Computed values

MACE-MPA-0 (machine-learned potential) run on NaCdGaTe3 [Cm, monoclinic] (remark: doubtful: the cell is unstable against strain in DFT) finished: bulk modulus = 26 GPa